Computed values

BH* → B* + H* on F-precovered Rh(111) (13.9 F/nm²), cell cross-section 1.01 nm^2 by rev-vdW-DF2 (remark: this method missed its lab check on clean surfaces' barriers; only an estimate, as no saddle converged) -> TS energy shift, covered minus clean surface, gas-referenced 2.68 eV
the reaction N2H4* → NH2NH* + H* on Ru(0001) precovered with 1.9 (EtCp) per nm², 1.59 nm² cell by RPBE//rev-vdW-DF2 (remark: the clean surface's cell may differ in width) -> TS energy shift, covered minus clean surface, gas-referenced 1.01 eV
elementary step MoF$_{6}$* + H* ⟶ MoF$_{5}$* + HF* on H-precovered Mo(321) at 10.8 H per nm², cell cross-section 1.11 nm^2 by optB88-vdW//rev-vdW-DF2 (remark: the same calculation in rev-vdW-DF2 missed its lab check on clean surfaces' barriers; the barrier may be too low, as DFT didn't follow the whole path; only an estimate, as no saddle converged; the clean surface's value is doubtful) -> TS energy shift, covered minus clean surface, gas-referenced 2.26 eV
reaction Ir(EtCp)(cod)* → Ir(cyclo[C(CHCH3)CHCHCHCH])(cod)* + H* on Ir(111) precovered with 5.6 NH per nm², 1.61 nm² cell, cod: 1,5-cyclooctadiene by optB88-vdW//rev-vdW-DF2 (remark: the same calculation in rev-vdW-DF2 missed its lab check on clean surfaces' barriers; the layer has a lower arrangement that the search missed; the layer rearranges into a lower form than its reference; the search may have missed a lower arrangement of the layer; it binds differently on the clean surface) -> TS energy shift, covered minus clean surface, gas-referenced 0.94 eV
reaction AlH(CH3)2* → AlH(CH3)* + CH3* on Al/Ni-terminated NiAl(110) precovered with 8.5 CO per nm², cell cross-section 0.94 nm^2 by r2SCAN+rVV10//rev-vdW-DF2 (remark: the same calculation in rev-vdW-DF2 missed its lab check on clean surfaces' barriers; it binds differently on the clean surface) -> TS energy shift, covered minus clean surface, gas-referenced 1.30 eV
CuAl$_{2}$(001) surface reaction C$_{2}$H$_{5}$* → C$_{2}$H$_{4}$* + H* (θ phase, Al-terminated slab, 10.9 at./nm² of preadsorbed O), cell cross-section 1.46 nm^2 by rev-vdW-DF2 (remark: this method missed its lab check on clean surfaces' barriers; the layer has a lower arrangement that the search missed; the surface itself rearranges; may include a further rebuilding of the surface) -> TS energy shift, covered minus clean surface, gas-referenced -0.30 eV